- Sc4NiCu2Ga [R-3m], (11-20) surface, 4.5 Å film: DFT-HSE06 electronic DOS in a window of about ±0.2 eV centered on the Fermi energy 0.688 states/eV per atom
- Ru3B [Cmcm]: DFT-r2SCAN electronic DOS in a window of about ±0.2 eV centered on the Fermi energy 0.763 states/eV per atom